Formula  Space group  Theory  Result
La3Zn3Si2  Cmcm  r²SCAN  imaginary dielectric function ε_2 (interband only) at 0.5 eV 48; imaginary dielectric function ε_2 (interband only) at 0.75 eV 27; imaginary dielectric function ε_2 (interband only) at 1 eV 24; imaginary dielectric function ε_2 (interband only) at 1.25 eV 23; imaginary dielectric function ε_2 (interband only) at 1.5 eV 22; imaginary dielectric function ε_2 (interband only) at 2 eV 18
Ba6Sb2NSe  P21/c  r²SCAN+rVV10  EFG tensor eigenvalue V_zz for Sb -3.55 ×10²¹ V/m²; asymmetry parameter of the electric field gradient at Sb 0.51; magnitude of the Sb quadrupole coupling constant 46.6 MHz; highest Sb NQR frequency 13.4 MHz; EFG tensor eigenvalue V_zz for N -1.28 ×10²¹ V/m²; asymmetry parameter of the electric field gradient at N 0.59